{"formula": "ordered GeTe0.5Se0.5", "sg": "Pmc21, orthorhombic", "case": "atomically thin sheet, 2 monolayers", "xc": "PBE0@PBE", "remark": "doubtful: the cells may differ in a second way, such as a distortion that only some of them made, so their differences needn't come from the stated change", "theoretical smallest direct gap [eV]": 1.565}
{"formula": "rutile TiO2", "sg": "P42/mnm", "case": "(001) surface, 5.9 Å film", "xc": "HSEsol", "theoretical smallest direct gap [eV]": 4.223, "measured": "bulk TiO2 (rutile, P42/mnm): smallest direct gap = 3.2 eV"}
{"formula": "ordered W0.5Mo0.5S0.5Se1.5", "sg": "P3m1, trigonal", "case": "substitutional iodine impurity at the sulfur site, 1/4 substitution", "xc": "SevenNet-l3i5 (machine-learned potential)", "remark": "doubtful: it includes the strain energy of another functional's geometry", "substitution energy [eV]": 1.09}
{"formula": "Ca2Mg4AsBi3", "sg": "P3m1, trigonal", "xc": "PET-OMat-S (machine-learned potential)", "shear modulus (Hill average) [GPa]": 22.70, "Young's modulus (Hill average) [GPa]": 56.92, "elastic constant C11 [GPa]": 70.00, "elastic constant C12 [GPa]": 27.63, "elastic constant C13 [GPa]": 22.66, "elastic constant C33 [GPa]": 62.04}
{"formula": "AgInCr4Se8", "sg": "F-43m, cubic", "case": "neutral silver antisite on the selenium site (next to 3 Cr and 1 In), relative to the pure elements, supercell of 28 atoms", "xc": "DFT (PBEsol)", "formation energy [eV]": 2.61}
{"formula": "ordered Sn0.5Si0.25Ge0.25O2", "sg": "Pm, monoclinic", "xc": "rigid-ion Morse (force field)", "highest zone-centre vibration of the computed cell [cm⁻¹]": 928.3, "energy of mixing from SnSiO4 and SnGeO4 in the Pmn21 structure [meV/atom]": 3.175}
{"formula": "cubic Mg3P2", "xc": "revTPSS", "remark": "doubtful: it includes the strain energy of another functional's geometry", "formation energy [eV per atom]": -0.71, "measured": "formation enthalpy = -464.6 kJ/mol (298 K, relative to white phosphorus)"}
{"formula": "Mg5Au", "sg": "R32, rhombohedral", "xc": "DFT-LDA", "density of states within about 0.2 eV of the Fermi level [states/eV per atom]": 0.305}
{"formula": "ordered Ba0.5Sr0.5TaO3", "sg": "P4/mmm, tetragonal", "case": "substitutional fluorine impurity at the oxygen site (site 1 of 3), 1/24 substitution", "xc": "DFT (PBEsol)", "substitution energy [eV]": 1.69}
{"formula": "(1 1 0) zinc-blende SnC surface", "case": "d_slab = 8.9 Å, hydrogen termination", "xc": "HSE06@PBE", "theoretical smallest direct gap [eV]": 2.632}
{"formula": "(1 0 0) YTaO4 surface", "sg": "P21, monoclinic", "case": "film 5.1 angstroms in thickness", "xc": "DFT (PBEsol)", "ionization potential [eV]": 6.77}
{"formula": "(1 1 0) GaP surface", "case": "film 11.5 angstroms in thickness", "xc": "DFT (PBE)", "theoretical band gap [eV]": 1.25, "measured": "bulk GaP (F-43m): band gap = 2.24 eV (300 K)"}